## Sn3SSe5 [P3m1]
rVV10 results
min. optical phonon freq. at Γ (imag. as negative): 20.77 cm^-1

## SrPb2SnO [P4/mmm]
HSE06 hybrid DFT results
transverse wave speed c_T in a polycrystalline solid: 1.918 km s⁻¹
θ_D from the mean sound velocity: 215.5 K